DFT results

LuNi$_{2}$Si$_{3}$ (space group I4/mmm, #139) | MS1 (remark: doubtful: it includes the strain energy of another functional's geometry) | energy of formation: -0.6 eV/atom
MnPd$_{8}$ (space group I4/mmm, #139), FM state | r2SCAN-L (remark: doubtful: it includes the strain energy of another functional's geometry) | energy of formation: -0.1 eV/atom
Pb$_{2}$MgSnSe$_{2}$S$_{2}$ (space group Pm, #6) | MS-B86bl (remark: doubtful: it includes the strain energy of another functional's geometry) | energy of formation: -0.6 eV/atom
In$_{2}$Hf$_{2}$O$_{7}$ (space group C2/m, #12) | HSE06 | energy of formation: -2.6 eV/atom